Compound  System  Functional  Remark  Lower limit of log10 of the uptake rate on W(110) over that on SiO2 (250 °C)  Lower limit of log10 of the uptake rate on W(110) over that on SiO2 (400 °C)  Lower limit of log10 of the uptake rate on W(110) over that on SiO2 (550 °C)  Upper limit of log10 of the uptake rate on W(110) over that on SiO2 (250 °C)  Upper limit of log10 of the uptake rate on W(110) over that on SiO2 (400 °C)  Upper limit of log10 of the uptake rate on W(110) over that on SiO2 (550 °C)
clean (110) surface of tungsten in comparison with amorphous SiO2 bearing 4.1 OH per square nanometer  initial uptake of MoOCl4 after the inhibitor acetylacetone (enol) (100 Pa; a full layer wherever it stays), p_precursor = 10 Pa  transition-state theory on optB88-vdW//r2SCAN+rVV10 (no better than guessing on published processes)  r2SCAN+rVV10 missed its lab check on sticking probabilities; first steps on ideal surfaces, not a film's selectivity; one patch of a glass that a learned potential made; the limits are for a further step that takes 1 s or no time; the slab has a lower form; this approach missed its lab check on selectivity; uptake on W(110) is rough  -7.0  -8.4  -9.3  1.1  1.4  1.3